| compound | space group | system | theory | remark | formation energy [eV] |
|---|---|---|---|---|---|
| Nb3W5 | Im-3m, cubic | neutral W-site vacancy (next to 6 Nb and 2 W), 32-atom cell, Nb-rich | PBEsol | - | 3.47 |
| CaCu6As2 | P4/mmm, tetragonal | neutral As on the Cu site (12-fold site), 36-atom cell, from the pure elements | r2SCAN | - | -0.30 |
| Pd9Au2Zn | P4/mmm, tetragonal | neutral N interstitial defect, 24-atom cell, from the pure elements | LDA | doubtful: it includes the strain energy of another functional's geometry | 0.33 |
| W3MoSSe7 | Pm | neutral W-on-Se antisite (site 4 of 7), 24-atom cell, from the pure elements | HSE06 | doubtful: it includes the strain energy of another functional's geometry | 6.30 |
| Al3As2Sb | Pm | neutral Sb vacancy (site 1 of 2), 48-atom cell, from the pure elements | PET-OMat-S+D3(BJ) (machine-learned potential) | - | 2.82 |
| Ga4BAs5 | R3m, rhombohedral | neutral B-site vacancy, 40-atom cell, from the pure elements | PBEsol | doubtful | 0.12 |
| Ti2W | I4/mmm, tetragonal | neutral W-site vacancy, 27-atom cell, Ti-rich | PBEsol | - | 2.12 |
| Cr2Ti2NbN5 | I4mm | neutral Ti vacancy (site 1 of 2), 50-atom cell, from the pure elements | r2SCAN | not the ground state | 3.26 |
| Nb6PtGe | Pm-3 | neutral Nb-on-Pt antisite, 32-atom cell, from the pure elements | PET-OMat-S (machine-learned potential) | - | 1.97 |
| BaMg7Al5 | Cm, monoclinic | neutral Al self-interstitial, 26-atom cell, from the pure elements | PBEsol | - | 1.31 |
| Sr3PbTe4 | Pmmm, orthorhombic | neutral Pb-site vacancy, 32-atom cell, from the pure elements | r2SCAN | - | 3.10 |
| Ir3Cu | C2/m, monoclinic | neutral Cu on the Ir site (next to 4 Cu and 8 Ir), 36-atom cell, Ir-rich | HSE06 | doubtful: it includes the strain energy of another functional's geometry | 0.16 |
| LaB2C | R-3m, rhombohedral | neutral C on the B site, 48-atom cell, from the pure elements | PBEsol | - | 0.61 |
| Sr2RuCoSi2 | P-4m2, tetragonal | neutral Si-site vacancy, 24-atom cell, from the pure elements | SevenNet-l3i5 (machine-learned potential) | - | 3.18 |
| zinc molybdate | C2/m, monoclinic | neutral Mo-site vacancy (site 2 of 2), 24-atom cell, from the pure elements | r2SCAN | - | 11.25 |
| In8Te4Se3S | P3m1, trigonal | neutral Te on the Se site (site 2 of 3), 48-atom cell, from the pure elements | PBEsol+D3(BJ) | doubtful: it includes the strain energy of another functional's geometry | 0.21 |
| CaNi4Al8 | C2/m | neutral Al vacancy (10-fold site), 26-atom cell, from the pure elements | r2SCAN | - | 2.27 |
| Zr2Ti3NbN6 | Pmm2, orthorhombic | neutral N-site vacancy (site 4 of 6), 48-atom cell, from the pure elements | r2SCAN | - | 2.87 |
| PtNi6AgAl8 | Cmmm, orthorhombic | neutral Ni-site vacancy (site 3 of 3), 32-atom cell, from the pure elements | PET-OMat-S (machine-learned potential) | - | 1.26 |
| Mg2Au4AgAl | R-3m, rhombohedral | neutral Mg on the Al site, 32-atom cell, from the pure elements | PET-OMAD-S (machine-learned potential) | - | -0.19 |
| Pd5In6 | C2/m, monoclinic | neutral Pd-site vacancy (site 2 of 3), 33-atom cell, Pd-rich | PBEsol | - | 1.10 |
| Mg6RhPt | C2/m, monoclinic | neutral Pt on the Mg site (4-fold site), 32-atom cell, from the pure elements | PBEsol | - | -0.41 |
| In3Al3P4Sb2 | P1, triclinic | neutral P-site vacancy (site 2 of 4), 24-atom cell, from the pure elements | rev-vdW-DF2 | doubtful: it includes the strain energy of another functional's geometry | 2.85 |
| PbCd3SSe3 | Pmm2, orthorhombic | neutral Pb on the S site, 32-atom cell, from the pure elements | HSE06 | - | 2.92 |